Calculated properties

r2SCAN+rVV10 gives a film of GaP (110) on IrP3 (110) a work of separation W_sep of 1.91 J/m2, a closest atomic contact across the interface of 2.18 angstrom and an interface dipole potential of 0.25 eV. r2SCAN gives tin replacing silicon at the interface between NiSi(100) and Si(111) (impurity sheet density 0.65×10¹⁴ cm⁻²) (remark: an idealized interface; this method failed its lab check) an n-SBH shift relative to the undoped interface of -0.02 eV.